Simulation summary

[r²SCAN] reduced-density amorphous InGaZnO4 (ρ = 5.24 g cm⁻³), O atom (bonded to 1 In, 1 Ga and 1 Zn; 2.77 Å from the defect) at an O vacancy (charge +2; the missing O was bonded to 1 In and 2 Ga; nearest metals Ga at 2.0 Å, In at 2.6 Å, Zn at 2.8 Å, Ga at 2.8 Å and Ga at 3.2 Å) (remark: such values missed their lab check; a learned potential made the glass; includes a lasting rearrangement of the glass): ¹⁷O quadrupolar coupling constant C_Q = 5.23 MHz, ηQ = 0.20
[r²SCAN] Fe at the Σ5 (310)[001] symmetric tilt grain boundary in fcc Cu, one solute atom per 0.81 nm² (remark: this method missed its lab check): segregation energy at the preferred site with respect to the substitutional position in bulk Cu (negative = exothermic) = -0.27 eV
[rev-vdW-DF2//r2SCAN+rVV10] CoCl2(10-14) with a single extra CoCl2 formula unit, reaction Co(N2H4)2* + 2 Cl* → CoCl2(N2H4)2(g) at the added Co atom (originally bonded to 4 Cl), 1.49 nm² surface cell (remark: not checked against measurements; another spin state is close in energy; its electronic state is in doubt): etch product desorption energy = 2.10 eV
[r²SCAN] a-In–Ga–Zn–O with cation ratio In:Ga:Zn = 1:1:2, O atom (neighbours Ga at 1.77 Å (which has 4 O), Zn at 1.92 Å (3 O), Zn at 2.01 Å (3 O); 2.58 Å from the defect) at interstitial H (charge -1; as H on metal; nearest metals Zn at 1.7 Å, Zn at 1.8 Å, Zn at 2.8 Å, Zn at 3.0 Å and In at 3.0 Å) (remark: such values missed their lab check; a learned potential made the glass; usually not the lowest form at this charge): ¹⁷O quadrupolar coupling constant C_Q = -4.77 MHz, ηQ = 0.72
[B3LYP-D4/C-PCM with no outer waters] [Co(C3H4N2)2(OH)(H2O)3]+ (solvent: water), octahedral, quartet, ligand bound by 2 ring N, protonated at ring N ×2; ligand, in any protonation state: pyrazole: d(O–H) of the most positively charged hydrogen = 0.971 Å, zero-point vibrational energy = 606.6 kJ/mol, coordination number of Co = 6
[HSE06 on r2SCAN geometries] amorphous In-Ga-O with In:Ga = 1:5, O atom (bonded to 1 In and 2 Ga; 2.92 Å from the defect) at an O vacancy holding one H (charge +1; as H on metal; the missing O was bonded to 3 Ga; nearest metals Ga at 1.9 Å, Ga at 2.1 Å, Ga at 2.4 Å, Ga at 3.4 Å and Ga at 3.6 Å) (remark: such values missed their lab check; a learned potential made the glass; includes a lasting rearrangement of the glass): ¹⁷O quadrupolar coupling constant C_Q = 6.03 MHz
[rev-vdW-DF2 with HSE06 band edges] Si2CN4 [Aea2, #41], Cd incorporated on the C sublattice (CdC), atoms exchanged with reservoirs of the pure elements (remark: not converged with the cell's size; not checked against measurements): formation energy with the Fermi level at midgap = 3.07 eV, equilibrium charge state for a mid-gap Fermi level = 0.00 e
[HSE06] N on Ge's site with added H near the interface of pseudomorphic Si0.5Ge0.5 on Si(001), within Si0.5Ge0.5, 3.1 Å from interface no. 1 (remark: one site in one model; the passivant doesn't stay bonded at the defect): net spin moment, q = -2 = 0.00 μB
[LAK on r2SCAN geometries] amorphous Ga-Zn-O with Ga:Zn = 1:5, Ga atom (bonded to 4 O; 3.25 Å from the defect) at an O vacancy (charge +2; the missing O was bonded to 1 Ga and 3 Zn; nearest metals Ga at 2.0 Å, Zn at 2.1 Å, Zn at 2.6 Å, Zn at 2.7 Å and Ga at 3.2 Å) (remark: such values missed their lab check; a learned potential made the glass): ⁷¹Ga QCC (C_Q) = 27.2 MHz
[HSE06] rutile TiO2 [P42/mnm, #136], Mg–vacancy defect pair (MgTi–VO), charge +1, spin 1/2, about C1 symmetry, nucleus: O with 3 Ti at 1.92 to 2.10 Å, 2.59 Å from the atom with the most spin (remark: this charge is never the stable one; the sign means little, as η is near 1): ¹⁷O CQ = -1.81 MHz, quadrupolar asymmetry parameter ηQ = 0.96
[a collision-limit estimate on CCSD(T)//PBE0-D3(BJ)] gas-phase reaction PtBr3 → PtBr2 + Br (remark: not checked against measurements; spin-orbit coupling is treated only roughly; the program warned about an electronic state): upper-limit estimate of log10(k∞ / s⁻¹) at T = 200 °C = -1.4, upper-limit estimate of log10(k∞ / s⁻¹) at T = 300 °C = 1.5, upper-limit estimate of log10(k∞ / s⁻¹) at T = 400 °C = 3.5
[r2SCAN+rVV10] a-Hf2Si2O5N2, reaction Hf-N + HCl → Hf-Cl + H-N of one molecule with one Hf-N bond, single bond of length 2.12 Å chosen for a low saddle-point energy, nearest neighbours 3 O and 2 N for the attacked Hf, 1 Si and 2 Hf for the leaving N, angles to the bond at the latter 99° and 135° (remark: this method missed its lab check on reaction energies; a learned potential made the glass; the search is unsure in glasses with a metal; the attacked bond doesn't fully break): ΔG of reaction at 25 °C, 1 bar per gas = 0.52 eV, ΔG of reaction at 400 °C, 1 bar per gas = 1.10 eV, ΔG of reaction at 900 °C, 1 bar per gas = 1.85 eV
[r2SCAN + Kubo-Greenwood on PBEsol geometries] a-Ti30W45N25, melt-and-quench structure, atoms held fixed (remark: this method missed its lab check on glasses; its elements have begun to separate, so it may depend on the cell's size; a learned potential made the glass): residual resistivity = 187 micro-ohm cm
[r2SCAN+rVV10//rev-vdW-DF2] atomic H adsorbed on Si-terminated tetragonal WSi2(112) precovered with 7.2 N per nm², 1.24 nm² cell (remark: the same calculation in rev-vdW-DF2 missed its lab check on clean surfaces; the surface itself rearranges): ΔEf (vs. H2(g)) = -0.65 eV, change in E_ads with respect to the pristine surface (positive = less strongly bound) = 0.03 eV
[PBEsol] C diffusion along the coincidence interface of Mo(110) with Ru(0001), matched at 15:16 surface cells, rotated by 24.7°, Ru strained by 3% and 0.9% (remark: the same calculation in r2SCAN missed its lab check; an idealized interface): Ea along [-111], with any defect formation energy included = 1.82 eV, Ea along [1-12], with any defect formation energy included = 1.82 eV, activation energy in the easiest direction minus the bulk value = 0.48 eV, Qgb − Qv + E_seg (minimum over directions, E_seg < 0 for segregation) = -0.75 eV
[r2SCAN+rVV10] a-Ta2O5 with 4.7 surface OH sites per nm², band of the bend of OH bonded to Ta (the 3rd highest in wavenumber of 3 such; one mode per cell), cell area 1.3 nm² (remark: such values missed their lab check in r2SCAN+rVV10; one small patch, and a learned potential made the glass; less sure, as it couples to atoms that were held): vibrational frequency in the harmonic approximation = 539 cm⁻¹, harmonic frequency with H replaced by D = 415 cm⁻¹